DFT results

When WHfCSi [R3m, no. 160] (under uniaxial strain of +2% in the [1-100] direction) is calculated with r²SCAN, the near-Fermi-level density of states (DOS, window half-width ≈ 0.2 eV) is 0.290 states/eV per atom and the average Fermi velocity is 3.980 10⁵ m/s.

We ran GGA-PBE on CsTiBr3 [P63/mmc] (+1% uniaxial strain along [1-100]) and found that its near-Fermi-level density of states (DOS, window half-width ≈ 0.2 eV) is 0.745 states/eV per atom, its spin polarisation of the electronic states near the Fermi level is 82.81 %, its maximum local spin moment is 1.152 μ_B, its strain energy per atom is 0.052 meV per atom and its uniaxial stress σ (positive in tension) is 0.154 GPa.

We ran GGA-PBE on Si2CN [R-3m] and found that its near-Fermi-level density of states (DOS, window half-width ≈ 0.2 eV) is 0.154 states/eV per atom and its average Fermi velocity is 11.06 10⁵ m/s.

When ordered AlP0.75As0.25 [Amm2, no. 38] ((001)-plane biaxial strain: -1%) is calculated with GGA-PBE, the maximum first-shell Al–neighbour separation r_max is 2.445 Å and the lattice strain perpendicular to the (001) planes is 0.959 %.

We ran TPSS on InAuSeTe [R3m, no. 160] and found that its near-Fermi-level density of states (DOS, window half-width ≈ 0.2 eV) is 0.129 states/eV per atom.

When ScGaN2 [P4/mmm] is calculated with DFT-LDA, the elastic stiffness constant C44 is 159.0 GPa.

When Pb2Si3C3Sn2 [R3m, no. 160] is calculated with TPSS (remark: doubtful: it includes the strain energy of another functional's geometry), the formation enthalpy is 0.3 eV per atom.

When Ag3Ni [P4/mmm, no. 123] is calculated with r²SCAN, the average Fermi velocity is 5.787 10⁵ m/s.

We ran GGA-PBEsol on Ba2SrWO6 [R-3] (+0.5% uniaxial strain along [0001]) and found that its theoretical band gap E_g is 3.0 eV.

We ran GGA-PBE on Ni3Er4B6 [R-3m, no. 166] and found that its formation enthalpy is -0.4 eV per atom.

When B2 ZnAu is calculated with GGA-PBE (remark: without LO-TO splitting), the highest optical phonon frequency at Γ is 130 cm⁻¹.

When ReLa2O5 [I4/m, no. 87] is calculated with HSE06@PBE, the theoretical E_g^dir is 2.276 eV.